DFT results

r²SCAN+rVV10 predicts that a neutral Te vacancy defect in OsTeS (P213, #198) has a change of the net moment by a vacancy of 0.00 μB.
r2SCAN meta-GGA gives a neutral vanadium vacancy defect in KIn3Cr2V2Cl12 (C2, #5) a change of the net moment by a vacancy of 4.08 μB.
r2SCAN meta-GGA predicts that a neutral O vacancy defect in stillwellite-type BaBAsO5 has a change of the net moment by a vacancy of 0.00 μB.
r²SCAN+rVV10 gives a neutral Cd vacancy defect in cadmium beryllium selenide CdBeSe2 (I-42d, #122) a change of the net moment by a vacancy of 1.75 μB.
r2SCAN meta-GGA gives a neutral N vacancy in Lu2YN3 (Immm) a change of the net moment by a vacancy of 0.00 μB.
r²SCAN+D4 predicts that a neutral Te vacancy defect in lithium thorium bismuth telluride LiThBiTe (P-3m1, #164) has a change of the net moment by a vacancy of 0.00 μB.
r2SCAN meta-GGA gives a neutral Fe vacancy defect in intermetallic FeNiAl2 (Fm-3m, #225) a change of the net moment by a vacancy of 1.47 μB.
r2SCAN meta-GGA predicts that a neutral N vacancy defect in YbSiN2 (I-42d, #122) has a change of the net moment by a vacancy of 1 μB.
r2SCAN meta-GGA predicts that a neutral Nb vacancy defect in niobium ruthenium arsenide NbRuAs (Pnma, #62) has a change of the net moment by a vacancy of 0.00 μB.
r²SCAN+rVV10 gives a neutral Te vacancy defect in KSr7As3Te3 (R3, #146) a change of the net moment by a vacancy of 0.00 μB.
r2SCAN meta-GGA predicts that a neutral N vacancy in Be9C3N2 (I-4m2) has a change of the net moment by a vacancy of 1 μB.
r²SCAN+U gives a neutral O vacancy in Ba2ZnNiO5 (P-62m) a change of the net moment by a vacancy of 0.00 μB.
r2SCAN meta-GGA predicts that a neutral Si vacancy defect in Si39C41 (Pm, #6) has a change of the net moment by a vacancy of 0.00 μB.
r2SCAN meta-GGA predicts that a neutral N vacancy defect in NaMgAlB26C6N20 (P312, #149) has a change of the net moment by a vacancy of 0.00 μB.
r2SCAN meta-GGA predicts that a neutral O vacancy defect in BiAl(BO3)2 (P63/m, #176) has a change of the net moment by a vacancy of 0.00 μB.
r2SCAN meta-GGA predicts that a neutral Pt vacancy defect in half-Heusler TaPtGa has a change of the net moment by a vacancy of 0.00 μB.
r2SCAN meta-GGA predicts that a neutral O vacancy defect in SrZn2(AsO4)2 (P21/c, #14) has a change of the net moment by a vacancy of 0.00 μB.
HSE06+D3 predicts that a neutral S vacancy defect in yttrium bismuth sulfide Y2Bi4S9 (C2/m, #12) has a change of the net moment by a vacancy of 0.00 μB.
r2SCAN meta-GGA gives a neutral C vacancy defect in niobium carbide Nb5C2 (C2/c, #15) a change of the net moment by a vacancy of 0.00 μB.
r²SCAN+rVV10 predicts that a neutral Te vacancy defect in strontium bismuth telluride Sr9Bi2Te6 (Cmcm, #63) has a change of the net moment by a vacancy of 0.00 μB.
r²SCAN+rVV10 gives a neutral Cd vacancy in RbCdAs (P63/mmc) a change of the net moment by a vacancy of 0.00 μB.
r2SCAN meta-GGA gives a neutral N vacancy defect in cobalt iron vanadium nitride CoFeV5N7 (P3m1, #156) a change of the net moment by a vacancy of 2.11 μB.
r²SCAN+rVV10 predicts that a neutral S vacancy defect in Ca7Ge2S6 (R-3m, #166) has a change of the net moment by a vacancy of 0.00 μB.
r2SCAN meta-GGA gives a neutral O vacancy defect in BiSiAsO6 (P312, #149) a change of the net moment by a vacancy of 0.00 μB.